Task: estimate the DFT-r2SCAN result for an As atom occupying an O lattice site in monoclinic hafnium oxide [P21/c] (on the O site with 4 Hf neighbours at a mean 2.20 Å, net spin 0 μB at charge +3 and 1 μB at charge +2, in a metastable form at charge +2) (remark: it has rearranged away from the named sites; one charge is never the lowest (negative U); from an extrapolated curve; such barriers missed their lab check, and real ones can be far lower).
Answer: classical thermal barrier for electron capture from the 1D configuration-coordinate model, starting charge state +3 0.01 eV and Marcus barrier for conduction-band electron capture by the +3 charge state 0.00 eV

Q: What does DFT-HSE06 give for a C atom occupying an O lattice site in low quartz (silica) (net spin 2 μB at charge 0 and 1 μB at charge -1) (remark: from an extrapolated curve; such barriers missed their lab check, and real ones can be far lower)?
A: The classical thermal barrier for electron capture from the 1D configuration-coordinate model, starting charge state 0 is 0.41 eV.

Q: What does DFT-HSE06 give for interstitial Ag in beta-Si3N4 [P63/m] (net spin 0 μB at charge +1 and 1 μB at charge 0) (remark: from an extrapolated curve; such barriers missed their lab check, and real ones can be far lower)?
A: The classical thermal barrier for electron capture from the 1D configuration-coordinate model, starting charge state +1 is 0.07 eV.

Q: What does DFT-r2SCAN give for a defect pair of a missing N atom and a Sn atom occupying a Ga lattice site in alpha-gallium nitride (net spin 0 μB at charge +2 and 1 μB at charge +1) (remark: from an extrapolated curve; such barriers missed their lab check, and real ones can be far lower)?
A: The classical thermal barrier for electron capture from the 1D configuration-coordinate model, starting charge state +2 is 0.00 eV, the Marcus barrier for conduction-band electron capture by the +2 charge state is 0.01 eV and the ΔEb for h⁺ capture (Marcus), initial charge state +1 is 0.57 eV.

Q: What does DD-r²SCAN give for a Ru atom occupying an Al lattice site in 2H-aluminum nitride (net spin 2 μB at charge -1 and 3 μB at charge -2) (remark: the spin is unsure; a lower electronic state was found; the carrier changes its orbital on the way; such barriers missed their lab check, and real ones can be far lower)?
A: The classical thermal barrier for electron capture from the 1D configuration-coordinate model, starting charge state -1 is 0.25 eV and the Marcus barrier for conduction-band electron capture by the -1 charge state is 0.20 eV.

Task: estimate the DFT-r2SCAN result for a defect pair of a vacancy and a substitutional Ge atom in diamond cubic silicon [Fd-3m] (net spin 0 μB at charge +2 and 1 μB at charge +1) (remark: one charge would lose its carrier to a band; such barriers missed their lab check, and real ones can be far lower).
Answer: classical hole capture barrier at charge +1 from the configuration coordinate diagram 0.17 eV and ΔEb for h⁺ capture (Marcus), initial charge state +1 0.13 eV

Task: estimate the DFT-HSE06 result for a S atom occupying an O lattice site in InGaZnO4 (IGZO) [P2/m] (with its cations ordered, on the O site with 3 In + 1 Zn neighbours at a mean 2.12 Å, net spin 0 μB at charge +4 and 1 μB at charge +3) (remark: it has rearranged away from the named sites; one charge is never the lowest (negative U); an unsure charge correction; from an extrapolated curve; such barriers missed their lab check, and real ones can be far lower).
Answer: classical thermal barrier for electron capture from the 1D configuration-coordinate model, starting charge state +4 0.20 eV, Marcus barrier for conduction-band electron capture by the +4 charge state 0.21 eV and ΔEb for h⁺ capture (Marcus), initial charge state +3 0.01 eV

Q: What does DFT-HSE06 give for Ti at an interstitial site in 4H-silicon carbide [P63mc] (net spin 1 μB at charge +3 and 2 μB at charge +2) (remark: the carrier changes its orbital on the way; from an extrapolated curve; such barriers missed their lab check, and real ones can be far lower)?
A: The classical thermal barrier for electron capture from the 1D configuration-coordinate model, starting charge state +3 is 2.47 eV and the classical hole capture barrier at charge +2 from the configuration coordinate diagram is 0.09 eV.